At the binary-encounter-Bethe (BEB) theory on G0W0 levels//ωB97X-D3(BJ) level, gaseous MgHEt (name: ethylhydridomagnesium) (remark: not checked against measurements) shows a position of the maximum in the electron ionisation cross-section of 60 eV.

According to hybrid DFT (HSE06), the vacancy-B pair (V_Be–B_Be) in bromellite (beryllium monoxide) (most stable geometry for each charge state) (remark: not checked against measurements) has a (1-/0) level relative to the valence band maximum of 1.89 eV, a pressure coefficient of the (0/-1) transition level relative to the valence band maximum of 6 meV/GPa and a pressure coefficient of the (0/-1) transition level relative to the conduction band, as depth below the CBM of 44 meV/GPa.

At the PBEsol on HSE06 geometries level, the H-Al pair (H_i–Al_Si) in tetragonal ZrSiO4 (zirconium(IV) silicate) in No. 141 (charge -1, spin 1/2, about C1 symmetry, nucleus: Zr with 8 O at 2.17 to 2.34 Å and 1 H at 2.49 Å, with the most spin) (remark: hardly checked against measurements for such a metal; this charge is never the stable one; much of the isotropic part may be the PAW potential's error; the isotropic part is numerically unsure by about 3 MHz; the orbital term is left out, and may be large; the isotropic part lacks core polarization) shows an isotropic hyperfine parameter a for zirconium-91 of 88.3 MHz.

At the rev-vdW-DF2 level, atomic Cl adsorbed on Ni-terminated δ-Ni2Si(100) (axes b < a < c) precovered with 3.8 N(CH3)2 per nm² (1.05 nm² cell) (remark: this method missed its lab check on clean surfaces; the layer rearranges into a higher form than its reference, and a lower one may exist) shows an adsorbate binding energy (negative = attractive) of -3.18 eV and a ΔΔE_ads vs. clean surface (positive = weaker binding) of 0.38 eV.

At the r2SCAN molecular dynamics level, the recoil ejection of Hf from the surface of reconstructed clean m-HfO2(001) surface (kick 50° from the outward normal at a random open azimuth to the Hf atom, which has 5 Hf-O bonds to the surface and lies 0.92 Å below the highest atom, 1.06 nm² cell at 0 K, one trajectory after a recoil of 41.04 eV, the departing fragment being the kicked atoms with any ligands that hung on them, less any that have broken away) (remark: may be off, as the trajectory didn't conserve energy well) shows a rise of the departing fragment at a time of 12.3 fs of 0.52 angstrom, a rise of the departing fragment at a time of 25.65 fs of 1.06 angstrom, a rise of the departing fragment at a time of 38.64 fs of 1.53 angstrom, a rise of the departing fragment at a time of 54.2 fs of 2.03 angstrom, a rise of the departing fragment at a time of 71 fs of 2.51 angstrom and a rise of the departing fragment at a time of 90.57 fs of 3.01 angstrom.

According to transition-state theory on r2SCAN+rVV10 with PBEsol's prefactor, a single P adatom on Rh(110) (remark: this method missed its lab check on barriers; the slab's magnetism may be an artefact) has a hop frequency per pathway in the second easiest direction at 25 °C of 1.2e-07 s⁻¹, a hop frequency per pathway in the second easiest direction at 100 °C of 0.00095 s⁻¹, a hop frequency per pathway in the second easiest direction at 250 °C of 25 s⁻¹ and a hop frequency per pathway in the second easiest direction at 400 °C of 7000 s⁻¹.

According to DFT (PBEsol), the band of the O-H stretch of OH bonded to Mo and two Zr (one mode per cell) at the reacting site after the step O-H* + MoO2Cl2 → O-MoO2Cl* + HCl on OH-terminated monoclinic ZrO2(001) (7.5 bridging OH nm⁻²) (cell area 1.1 nm²) (remark: not checked against measurements; the product may have lower forms) has an IR intensity per cell with the field normal to the surface of 7.4 km/mol.

According to DFT (r2SCAN), α-Ga2O3 (R-3c) with Cl on 4.17% of the O sites (2.6×10²¹ cm⁻³) (periodic array of neutral dopants, at the undoped r2SCAN lattice, no spin-orbit coupling) (remark: not checked against measurements) has a Fermi energy measured from the bottom of the conduction band in the dopant-free host with as many added electrons and a uniform neutralizing background of 1.813 eV.

At the HSE06 on r2SCAN geometries level, an O atom (neighbours Zn at 1.91 Å (which has 4 O), Zn at 1.98 Å (4 O), Zn at 2.01 Å (4 O), Zn at 2.20 Å (4 O); 2.67 Å from the defect) at interstitial H (charge -1; as H on metal; nearest metals Zn at 1.6 Å, Zn at 2.4 Å, Zn at 2.4 Å, Zn at 2.7 Å and Zn at 3.2 Å) in amorphous In-Zn oxide (In:Zn = 1:3) (remark: such values missed their lab check; a learned potential made the glass; usually not the lowest form at this charge; includes a lasting rearrangement of the glass) shows a ¹⁷O quadrupole coupling C_Q (eQV_zz/h) of -2.06 MHz and a quadrupolar asymmetry parameter ηQ of 0.25.

At the r2SCAN+rVV10 level, the band of the symmetric Si-C stretch of CH3 bonded to Si (mixed with the motion of the slab's own bonds; symmetric Si-O stretch of O bonded to two Si; one mode per cell) at the reacting site after the step O-H* + SiMe3(OEt) → O-SiMe2(OEt)* + CH4 on α-cristobalite SiO2(101) slab bearing 4.9 single silanols (≡Si-OH) per square nanometer of surface (cell area 1.6 nm²) (remark: not checked against measurements; the product may have lower forms; less sure, as it couples to atoms that were held) shows an IR intensity per cell with the field normal to the surface of 6.7 km/mol.

According to optB88-vdW//rev-vdW-DF2, the reaction HI* → H* + I* on Ru(0001) precovered with 11.8 O per nm² (1.02 nm² cell) (remark: not checked against measurements) has a reaction energy with each species adsorbed separately of -0.65 eV.

According to PBEsol + non-self-consistent spin-orbit coupling on rescaled r2SCAN geometries, a freestanding 1.82 nm thick membrane with (111) surface orientation, made of cubic Nb (columbium) in No. 229 (19-atomic-layer-thick film) (remark: functionals differ widely on its moments) has a density of states at the Fermi level of 1.37 states/(eV atom).

At the r2SCAN on HSE06 geometries level, Fe on the Ga site (Fe_Ga) in β-gallium sesquioxide in No. 12 (charge -1, spin 2, on the Ga site with 6 O at a mean 2.00 Å, about Cs symmetry, nucleus: O with 3 Ga at 1.84 to 2.04 Å and 1 Fe at 2.10 Å, 2.1 Å from the atom with the most spin, mean of 3 alike) (remark: the sign means little, as η is near 1) shows a ¹⁷O nuclear quadrupole coupling e²Qq/h of 3.19 MHz.

At the DD-RSH-CAM level, Rh on the Pb site (Rh_Pb) in tetragonal lead(II) titanate shows a PL band width W(300 K) for hole capture by the -1 state of 0.50 eV.

At the hybrid DFT (HSE06) level, Mn on Sn's site in rutile SnO2 in P42/mnm (charge -1, spin 2, about C2h symmetry) shows a total net spin on manganese atoms of 3.81 electrons, a total net spin on oxygen atoms of 0.16 electrons and a total net spin on tin atoms of 0.03 electrons.

According to DFT (r2SCAN), an In atom (with a share of the trapped electrons; neighbours O at 2.14, 2.23, 2.25 and 2.30 Å; nearest metal Ga at 2.77 Å; 2.23 Å from the defect) at an O vacancy holding one H (charge -1; as H on metal; the missing O was bonded to 3 Ga; nearest metals Ga at 1.6 Å, In at 2.2 Å, Ga at 2.3 Å, Ga at 2.9 Å and Ga at 3.4 Å) in a-InGaO (In:Ga = 1:2) (remark: not checked against measurements; a learned potential made the glass; metals trap two of the electrons, and in HSE06 such forms are almost never as stable as charge +1; without the cell's charged background, about 0.2 eV higher per unit of positive charge; with the core hole its sign may differ) has an initial-state In 1s binding energy relative to the average for indium in the defect-free film of 0.02 eV and an initial-state ΔBE(In 1s) vs. the same atom without the defect of -0.51 eV.

At the r2SCAN+rVV10 level, the band of the wag of BH2 bonded to two Ge (one mode per cell) at the reacting site after the step BH3(g) → BH2* + H* (at the two atoms of one dimer (bare Ge and bare Ge)) on clean Si(001)-(2×1) surface (cell area 2.4 nm²) (remark: not checked against measurements; the product may have lower forms) shows an IR intensity per cell with the field normal to the surface of 1.5 km/mol.

At the hybrid DFT (HSE06) level, Mg on Si's site next to interstitial C in 4H-SiC in P63mc (4H polytype, charge -1, spin 1/2, on the quasi-cubic site of Si, about Cs symmetry, nucleus: C with 4 Si at 1.86 to 1.90 Å, 3.03 Å from the atom with the most spin, mean of 2 alike) shows an A(¹³C) principal value (smallest in magnitude) of 9.66 MHz, a ¹³C hyperfine tensor eigenvalue with the second-largest absolute value of 9.74 MHz, a ¹³C hyperfine principal value Azz (largest in magnitude) of 15.2 MHz and a core spin-polarisation contribution to the ¹³C Fermi contact term of -1.49 MHz.

At the LAK on r2SCAN geometries level, a Zn atom (neighbours O at 2.03 and 2.11 Å; H at 1.58 Å; nearest metal Zn at 2.48 Å; 1.58 Å from the defect) at an O vacancy with one H 2.6 Å away (charge -1; as H on metal; the missing O was bonded to 1 Ga and 3 Zn; the metals nearest to the vacant site are Ga at 1.5 Å, Zn at 1.7 Å, Zn at 1.8 Å, Zn at 3.0 Å and Ga at 3.3 Å) in amorphous In-Ga-Zn oxide (In:Ga:Zn = 1:3:2) (remark: such values missed their lab check; a learned potential made the glass; metals trap two of the electrons, and in HSE06 such forms are almost never as stable as charge +1) shows a ⁶⁷Zn C_Q of -25.0 MHz and a quadrupolar asymmetry parameter ηQ of 0.58.

According to r2SCAN+rVV10, the etch step *YF + HF(g) → *YF-F + H (on 1 O) (HF splitting its H-F bond; once the site has reacted with 1 HF) on clean bixbyite-type Y2O3(111) (1.94 nm² surface cell) has a highest occupied level of the slab relative to the vacuum level before reaction of -5.57 eV, a pre-reaction lowest unoccupied energy level of the slab with respect to vacuum of -2.07 eV and an outward dipole moment of the cell with the products adsorbed, relative to the unreacted surface of -0.39 e Å.

At the DFT (r2SCAN) level, Br bound to the Si vacancy in cubic CoSi (cobalt monosilicide) in No. 198 (7 Co and 6 Si around the bromine atom) (remark: not checked against measurements; the small cell strains the interstitial, raising its energy) shows a ZPE-uncorrected E_bind(Br_i–vacancy) with attraction taken as positive of 8.21 eV and a vacancy trapping energy of interstitial bromine with zero-point correction (positive when trapping is favorable) of 8.22 eV.

According to hybrid DFT (HSE06), Ta on Hf's site near the interface of monoclinic HfO2(001) on amorphous SiO2 (m-HfO2, 1.0 Å from interface 2, 7×O coordination) (remark: one site in one model; this method missed its lab check) has an E(+1/0) − Ev, m-HfO2 of 4.86 eV, a thermodynamic transition level (+1/0) below the monoclinic HfO2 CBM of 0.82 eV, a +1/0 trap level above the valence band edge of amorphous SiO2 of 5.47 eV, a depth of the (+1/0) defect level below the conduction band edge of amorphous SiO2 of 2.00 eV, an E(0/-1) − Ev, m-HfO2 of 5.68 eV and a thermodynamic transition level (0/-1) below the monoclinic HfO2 CBM of 0.00 eV.

At the r2SCAN with HSE06 band edges level, Cd on the Nb site (Cd_Nb) in trigonal lithium metaniobate (remark: a charge may not be stable; the host's gap is unsure; the carriers probably lie mostly on the host's atoms) shows a (2+/3+) level relative to the valence band maximum of 0.97 eV, a (2+/3+) level's depth below the conduction band minimum of 4.06 eV, a (1+/2+) level relative to the valence band maximum of 1.16 eV and a (1+/2+) level's depth below the conduction band minimum of 3.87 eV.

According to rev-vdW-DF2, HCN on NbSi2(10-12) with Si termination and an N precoverage of 2.0 per nm² (surface cell area 1.53 nm²) (remark: the surface itself rearranges; the search may have missed a lower arrangement of the layer) has a Bader charge on the adsorbate (net) of -2.20 e, an adsorption-induced work function shift Δφ of -0.13 eV and a highest harmonic wavenumber of the adsorbate of 2997 cm⁻¹.